Relaxed structures from a DFT study of Cr on Si's site at the C core of the 90° Shockley partial in SiC (F-43m)

They can include metastable forms and reference structures, such as a clean host or a free molecule. Learned potentials proposed many of the starting structures, and made any amorphous part.

The defect in the perfect supercell (C288CrSi287, net moment 2 μB), relaxed in r2SCAN:
576
Lattice="16.0065 -15.0911 0 16.0065 15.0911 0 0 0 12.3218" pbc="T T T"
C 16.007 -13.204 0
Si 17.785 -12.576 0
C 12.449 -10.689 0
C 17.784 -10.69 0
Si 14.228 -10.06 0
Si 19.563 -10.061 0
C 8.892 -8.174 0
C 14.227 -8.174 0
C 19.562 -8.175 0
Si 10.671 -7.545 0
Si 16.006 -7.546 0
Si 21.34 -7.546 0.001
C 10.671 -5.659 0
C 16.005 -5.659 0
C 21.333 -5.659 0.005
Si 7.115 -5.03 0
Si 12.449 -5.031 0
Si 17.783 -5.03 0
Si 23.112 -5.027 0.009
C 7.114 -3.144 0
C 12.45 -3.145 0
C 17.784 -3.144 0
C 23.117 -3.141 0.003
C 28.461 -3.142 0.001
Si 3.558 -2.515 0
Si 8.893 -2.516 0
Si 14.228 -2.516 0
Si 19.562 -2.515 0
Si 24.893 -2.508 0.009
C 3.558 -0.629 0
C 8.893 -0.63 0
C 14.228 -0.63 0
C 19.563 -0.628 0
C 24.896 -0.62 0.005
C 30.237 -0.627 0
Si 0.002 0.001 0
Si 5.336 -0.001 0
Si 10.671 -0.001 0
Si 16.006 0 0
Si 21.341 0.001 0
Si 26.678 0.002 0.001
C 5.335 1.885 0
C 10.671 1.885 0
C 16.007 1.886 0
C 21.342 1.887 0
C 26.678 1.888 0
Si 7.114 2.513 0
Si 12.45 2.513 0
Si 17.785 2.515 0
Si 23.12 2.517 0
Si 28.456 2.516 0
C 7.113 4.399 0
C 12.451 4.398 0.001
C 17.785 4.402 0
C 23.12 4.403 0
Si 8.892 5.026 0.001
Si 14.229 5.03 0
Si 19.564 5.031 0
Si 24.899 5.031 0
C 8.892 6.912 0.001
C 14.229 6.916 0
C 19.564 6.917 0
Si 10.673 7.533 0.002
Si 16.008 7.545 0
Si 21.342 7.546 0
C 10.701 9.411 0.05
C 16.01 9.432 0.001
C 21.343 9.432 0
Si 12.462 10.063 0.002
Si 17.788 10.061 0
C 17.787 11.947 0
Si 14.232 12.578 0.001
Si 15.117 -12.576 1.54
C 15.117 -10.689 1.54
C 20.453 -10.69 1.54
Si 11.56 -10.06 1.54
Si 16.895 -10.061 1.54
C 11.56 -8.174 1.54
C 16.895 -8.175 1.54
C 22.231 -8.175 1.54
Si 8.003 -7.545 1.54
Si 13.338 -7.546 1.54
Si 18.673 -7.546 1.541
C 8.004 -5.659 1.54
C 13.338 -5.659 1.54
C 18.67 -5.659 1.542
C 24.007 -5.659 1.544
Si 9.782 -5.03 1.54
Si 15.116 -5.031 1.54
Si 20.447 -5.03 1.543
Si 25.785 -5.028 1.55
C 4.447 -3.144 1.54
C 9.782 -3.144 1.54
C 15.117 -3.144 1.54
C 20.45 -3.143 1.542
C 25.787 -3.141 1.544
Si 6.226 -2.515 1.54
Si 11.56 -2.516 1.54
Si 16.895 -2.515 1.54
Si 22.228 -2.513 1.542
Si 27.567 -2.515 1.54
C 0.89 -0.628 1.541
C 6.225 -0.629 1.54
C 11.561 -0.63 1.54
C 16.895 -0.629 1.54
C 22.23 -0.626 1.542
C 27.567 -0.628 1.54
Si 2.669 0 1.54
Si 8.004 -0.001 1.54
Si 13.339 -0.001 1.54
Si 18.674 0 1.54
Si 24.007 0.005 1.543
Si 29.346 0 1.54
C 2.668 1.886 1.54
C 8.004 1.885 1.541
C 13.339 1.885 1.54
C 18.674 1.887 1.54
C 24.009 1.89 1.542
C 29.345 1.887 1.54
Si 4.447 2.515 1.54
Si 9.782 2.513 1.541
Si 15.118 2.515 1.54
Si 20.452 2.516 1.54
Si 25.788 2.517 1.541
C 9.783 4.399 1.541
C 15.118 4.401 1.54
C 20.453 4.402 1.54
C 25.788 4.403 1.54
Si 6.225 5.03 1.54
Si 11.562 5.024 1.542
Si 16.896 5.03 1.54
Si 22.231 5.031 1.54
C 11.564 6.908 1.545
C 16.897 6.916 1.54
C 22.231 6.918 1.54
Si 8.003 7.545 1.54
Si 13.341 7.544 1.541
Si 18.675 7.546 1.54
C 13.348 9.432 1.545
C 18.676 9.432 1.54
Si 15.124 10.061 1.542
Si 20.454 10.061 1.54
C 15.12 11.948 1.541
Si 16.898 12.576 1.541
C 16.007 -13.205 3.081
Si 17.785 -12.576 3.081
C 12.449 -10.689 3.081
C 17.785 -10.69 3.081
Si 14.228 -10.061 3.081
Si 19.563 -10.061 3.081
C 8.892 -8.174 3.081
C 14.227 -8.175 3.081
C 19.563 -8.175 3.081
Si 10.671 -7.545 3.081
Si 16.006 -7.546 3.081
Si 21.341 -7.545 3.081
C 10.671 -5.659 3.08
C 16.005 -5.659 3.081
C 21.339 -5.659 3.081
Si 7.115 -5.03 3.08
Si 12.449 -5.031 3.08
Si 17.782 -5.03 3.081
Si 23.117 -5.03 3.083
C 7.115 -3.144 3.081
C 12.449 -3.145 3.08
C 17.783 -3.144 3.081
C 23.119 -3.143 3.081
C 28.457 -3.144 3.08
Si 3.558 -2.515 3.081
Si 8.893 -2.516 3.081
Si 14.228 -2.516 3.08
Si 19.561 -2.514 3.081
Si 24.898 -2.512 3.083
C 3.558 -0.629 3.081
C 8.893 -0.63 3.081
C 14.228 -0.63 3.08
C 19.562 -0.628 3.081
C 24.898 -0.626 3.081
C 30.235 -0.629 3.081
Si 0 0 3.081
Si 5.336 0 3.081
Si 10.671 -0.001 3.081
Si 16.006 0 3.08
Si 21.34 0.002 3.081
Si 26.677 0.001 3.081
C 5.336 1.886 3.081
C 10.672 1.885 3.081
C 16.007 1.886 3.08
C 21.341 1.888 3.081
C 26.677 1.887 3.081
Si 7.114 2.515 3.081
Si 12.451 2.512 3.081
Si 17.785 2.515 3.08
Si 23.119 2.518 3.081
Si 28.456 2.515 3.081
C 7.114 4.401 3.081
C 12.451 4.398 3.082
C 17.785 4.401 3.08
C 23.12 4.404 3.081
Si 8.893 5.03 3.081
Si 14.229 5.029 3.081
Si 19.564 5.031 3.08
Si 24.899 5.031 3.081
C 8.893 6.916 3.08
C 14.23 6.915 3.081
C 19.564 6.917 3.08
Si 10.672 7.544 3.081
Si 16.008 7.545 3.081
Si 21.342 7.546 3.08
C 10.672 9.432 3.087
C 16.011 9.432 3.082
C 21.343 9.432 3.08
Si 12.451 10.06 3.081
Si 17.788 10.061 3.081
C 17.787 11.947 3.081
Si 14.229 12.576 3.081
Si 15.117 -12.576 4.621
C 15.117 -10.69 4.621
C 20.453 -10.69 4.621
Si 11.56 -10.061 4.621
Si 16.895 -10.061 4.621
C 11.56 -8.174 4.621
C 16.895 -8.175 4.621
C 22.231 -8.174 4.621
Si 8.003 -7.545 4.621
Si 13.338 -7.546 4.621
Si 18.673 -7.546 4.621
C 8.004 -5.659 4.621
C 13.338 -5.66 4.621
C 18.672 -5.659 4.621
C 24.008 -5.659 4.621
Si 9.782 -5.03 4.621
Si 15.116 -5.031 4.621
Si 20.45 -5.03 4.621
Si 25.787 -5.029 4.621
C 4.448 -3.144 4.621
C 9.782 -3.144 4.621
C 15.116 -3.145 4.621
C 20.451 -3.143 4.621
C 25.787 -3.143 4.621
Si 6.226 -2.515 4.621
Si 11.56 -2.516 4.621
Si 16.894 -2.515 4.621
Si 22.229 -2.514 4.621
Si 27.567 -2.515 4.621
C 0.89 -0.629 4.621
C 6.226 -0.629 4.621
C 11.561 -0.63 4.621
C 16.895 -0.629 4.621
C 22.23 -0.627 4.621
C 27.567 -0.629 4.621
Si 2.668 0 4.621
Si 8.004 0 4.621
Si 13.339 -0.002 4.621
Si 18.673 0.001 4.621
Si 24.008 0.002 4.621
Si 29.345 0 4.621
C 2.668 1.886 4.621
C 8.004 1.886 4.621
C 13.34 1.884 4.621
C 18.674 1.887 4.621
C 24.009 1.888 4.621
C 29.345 1.886 4.621
Si 4.447 2.515 4.621
Si 9.783 2.514 4.621
Si 15.118 2.514 4.621
Si 20.452 2.516 4.621
Si 25.788 2.516 4.621
C 9.783 4.401 4.621
C 15.119 4.4 4.621
C 20.453 4.402 4.621
C 25.788 4.402 4.621
Si 6.225 5.03 4.621
Si 11.562 5.029 4.621
Si 16.897 5.03 4.621
Si 22.231 5.032 4.621
C 11.562 6.915 4.621
C 16.897 6.916 4.621
C 22.231 6.918 4.621
Si 8.003 7.546 4.621
Si 13.34 7.545 4.621
Si 18.675 7.546 4.621
C 13.341 9.431 4.621
C 18.677 9.432 4.621
Si 15.12 10.06 4.621
Si 20.455 10.061 4.621
C 15.118 11.947 4.621
Si 16.897 12.576 4.621
C 16.007 -13.205 6.161
Si 17.785 -12.576 6.161
C 12.449 -10.689 6.161
C 17.785 -10.69 6.161
Si 14.228 -10.061 6.161
Si 19.563 -10.061 6.161
C 8.892 -8.174 6.161
C 14.227 -8.175 6.161
C 19.563 -8.175 6.161
Si 10.671 -7.545 6.161
Si 16.006 -7.546 6.161
Si 21.341 -7.545 6.161
C 10.671 -5.659 6.161
C 16.005 -5.659 6.161
C 21.339 -5.659 6.16
Si 7.115 -5.03 6.161
Si 12.449 -5.031 6.161
Si 17.782 -5.03 6.16
Si 23.117 -5.03 6.159
C 7.115 -3.144 6.161
C 12.449 -3.145 6.161
C 17.783 -3.144 6.161
C 23.119 -3.143 6.16
C 28.457 -3.144 6.161
Si 3.558 -2.515 6.161
Si 8.893 -2.516 6.161
Si 14.228 -2.516 6.161
Si 19.561 -2.514 6.16
Si 24.898 -2.512 6.159
C 3.558 -0.629 6.161
C 8.893 -0.63 6.161
C 14.228 -0.63 6.161
C 19.562 -0.628 6.161
C 24.898 -0.626 6.16
C 30.235 -0.629 6.161
Si 0.001 0 6.161
Si 5.336 0 6.161
Si 10.672 -0.001 6.161
Si 16.006 0 6.161
Si 21.34 0.002 6.16
Si 26.677 0.001 6.161
C 5.336 1.886 6.161
C 10.672 1.885 6.161
C 16.007 1.886 6.161
C 21.341 1.888 6.161
C 26.677 1.887 6.161
Si 7.114 2.515 6.161
Si 12.451 2.512 6.16
Si 17.785 2.515 6.161
Si 23.119 2.518 6.16
Si 28.456 2.515 6.161
C 7.114 4.401 6.161
C 12.451 4.398 6.16
C 17.785 4.401 6.161
C 23.12 4.404 6.161
Si 8.893 5.029 6.161
Si 14.229 5.029 6.161
Si 19.564 5.031 6.161
Si 24.899 5.031 6.161
C 8.893 6.916 6.161
C 14.23 6.915 6.16
C 19.564 6.917 6.161
Si 10.672 7.544 6.16
Si 16.008 7.545 6.161
Si 21.343 7.546 6.161
C 10.672 9.432 6.155
C 16.011 9.432 6.16
C 21.343 9.432 6.161
Si 12.451 10.06 6.16
Si 17.788 10.061 6.16
C 17.787 11.947 6.161
Si 14.229 12.576 6.161
Si 15.117 -12.576 7.701
C 15.117 -10.689 7.701
C 20.453 -10.69 7.701
Si 11.56 -10.06 7.701
Si 16.895 -10.061 7.701
C 11.56 -8.174 7.701
C 16.895 -8.175 7.701
C 22.231 -8.175 7.701
Si 8.003 -7.545 7.701
Si 13.338 -7.546 7.701
Si 18.673 -7.546 7.701
C 8.004 -5.659 7.701
C 13.338 -5.659 7.701
C 18.67 -5.659 7.7
C 24.007 -5.659 7.698
Si 9.782 -5.03 7.701
Si 15.116 -5.031 7.701
Si 20.447 -5.03 7.698
Si 25.784 -5.027 7.692
C 4.447 -3.144 7.701
C 9.782 -3.144 7.701
C 15.117 -3.144 7.701
C 20.45 -3.143 7.7
C 25.787 -3.141 7.698
Si 6.226 -2.515 7.701
Si 11.56 -2.516 7.701
Si 16.895 -2.515 7.701
Si 22.228 -2.513 7.699
Si 27.567 -2.515 7.701
C 0.89 -0.628 7.701
C 6.225 -0.629 7.701
C 11.561 -0.63 7.701
C 16.895 -0.629 7.701
C 22.23 -0.626 7.7
C 27.567 -0.628 7.701
Si 2.669 0 7.701
Si 8.004 -0.001 7.701
Si 13.339 -0.001 7.701
Si 18.674 0 7.701
Si 24.007 0.005 7.698
Si 29.346 0 7.701
C 2.668 1.886 7.701
C 8.003 1.885 7.701
C 13.339 1.885 7.701
C 18.674 1.887 7.701
C 24.009 1.89 7.7
C 29.345 1.887 7.701
Si 4.447 2.515 7.701
Si 9.782 2.513 7.701
Si 15.118 2.515 7.701
Si 20.453 2.516 7.701
Si 25.788 2.517 7.701
C 9.783 4.399 7.7
C 15.118 4.401 7.701
C 20.453 4.402 7.701
C 25.788 4.403 7.701
Si 6.225 5.03 7.701
Si 11.562 5.024 7.699
Si 16.896 5.03 7.701
Si 22.231 5.031 7.701
C 11.564 6.908 7.697
C 16.897 6.916 7.701
C 22.231 6.917 7.701
Si 8.003 7.545 7.701
Si 13.341 7.544 7.7
Si 18.675 7.546 7.701
C 13.348 9.432 7.697
C 18.676 9.432 7.701
Si 15.124 10.061 7.699
Si 20.454 10.061 7.701
C 15.12 11.948 7.7
Si 16.898 12.576 7.701
C 16.007 -13.204 9.241
Si 17.785 -12.576 9.241
C 12.449 -10.689 9.241
C 17.784 -10.69 9.241
Si 14.228 -10.06 9.241
Si 19.563 -10.061 9.241
C 8.892 -8.174 9.242
C 14.227 -8.174 9.241
C 19.562 -8.175 9.241
Si 10.671 -7.545 9.241
Si 16.006 -7.546 9.241
Si 21.34 -7.547 9.241
C 10.671 -5.659 9.242
C 16.005 -5.659 9.241
C 21.333 -5.659 9.237
Si 7.115 -5.03 9.242
Si 12.449 -5.031 9.242
Si 17.783 -5.03 9.241
Si 23.112 -5.027 9.233
C 7.114 -3.144 9.241
C 12.45 -3.145 9.242
C 17.784 -3.144 9.242
C 23.117 -3.141 9.239
C 28.461 -3.142 9.24
Si 3.558 -2.515 9.241
Si 8.893 -2.516 9.241
Si 14.228 -2.516 9.242
Si 19.562 -2.515 9.241
Si 24.893 -2.508 9.233
C 3.558 -0.629 9.241
C 8.893 -0.63 9.241
C 14.228 -0.63 9.242
C 19.563 -0.628 9.241
C 24.896 -0.62 9.237
C 30.237 -0.627 9.241
Si 0.002 0.001 9.241
Si 5.336 -0.001 9.241
Si 10.671 -0.001 9.241
Si 16.006 0 9.242
Si 21.341 0.001 9.241
Si 26.678 0.002 9.241
C 5.335 1.885 9.241
C 10.671 1.885 9.241
C 16.007 1.886 9.242
C 21.342 1.887 9.242
C 26.678 1.888 9.241
Si 7.114 2.513 9.241
Si 12.45 2.513 9.241
Si 17.785 2.515 9.242
Si 23.12 2.517 9.241
Si 28.456 2.516 9.241
C 7.113 4.399 9.241
C 12.451 4.398 9.241
C 17.785 4.402 9.242
C 23.12 4.403 9.242
Si 8.892 5.026 9.24
Si 14.229 5.03 9.241
Si 19.564 5.031 9.242
Si 24.899 5.031 9.241
C 8.892 6.911 9.24
C 14.229 6.916 9.241
C 19.564 6.917 9.242
Si 10.673 7.533 9.239
Si 16.008 7.545 9.241
Si 21.342 7.546 9.242
C 10.701 9.411 9.193
C 16.01 9.432 9.241
C 21.343 9.432 9.242
Si 12.462 10.063 9.24
Si 17.788 10.061 9.241
C 17.787 11.947 9.241
Si 14.232 12.578 9.24
Si 15.119 -12.574 10.782
C 15.117 -10.688 10.782
C 20.451 -10.692 10.782
Si 11.56 -10.06 10.782
Si 16.896 -10.06 10.782
C 11.56 -8.174 10.782
C 16.895 -8.174 10.782
C 22.225 -8.183 10.782
Si 8.003 -7.545 10.782
Si 13.338 -7.546 10.782
Si 18.673 -7.546 10.782
C 8.004 -5.659 10.782
C 13.338 -5.659 10.782
C 18.672 -5.659 10.782
C 23.951 -5.68 10.781
Si 9.782 -5.03 10.782
Si 15.116 -5.031 10.782
Si 20.45 -5.03 10.782
Cr 25.788 -5.03 10.782
C 4.447 -3.144 10.782
C 9.782 -3.144 10.782
C 15.117 -3.144 10.782
C 20.452 -3.144 10.782
C 25.788 -3.082 10.781
Si 6.225 -2.515 10.782
Si 11.56 -2.516 10.782
Si 16.895 -2.515 10.782
Si 22.23 -2.514 10.782
Si 27.578 -2.508 10.782
C 0.89 -0.629 10.782
C 6.225 -0.629 10.782
C 11.561 -0.63 10.782
C 16.896 -0.629 10.782
C 22.231 -0.628 10.782
C 27.572 -0.62 10.782
Si 2.668 0 10.782
Si 8.004 -0.001 10.782
Si 13.339 -0.001 10.782
Si 18.674 0 10.782
Si 24.009 0.003 10.782
Si 29.35 0.004 10.782
C 2.667 1.886 10.782
C 8.003 1.885 10.782
C 13.339 1.885 10.782
C 18.674 1.887 10.782
C 24.009 1.889 10.782
C 29.347 1.89 10.782
Si 4.446 2.513 10.782
Si 9.782 2.513 10.782
Si 15.117 2.515 10.782
Si 20.453 2.516 10.782
Si 25.788 2.517 10.782
C 9.782 4.399 10.782
C 15.118 4.401 10.782
C 20.453 4.402 10.782
C 25.788 4.403 10.782
Si 6.222 5.025 10.782
Si 11.562 5.026 10.782
Si 16.896 5.03 10.782
Si 22.231 5.031 10.782
C 11.562 6.911 10.782
C 16.897 6.917 10.782
C 22.231 6.917 10.782
Si 8 7.533 10.782
Si 13.34 7.545 10.782
Si 18.675 7.546 10.782
C 13.345 9.432 10.782
C 18.676 9.432 10.782
Si 15.122 10.061 10.782
Si 20.454 10.061 10.782
C 15.119 11.948 10.782
Si 16.898 12.576 10.782
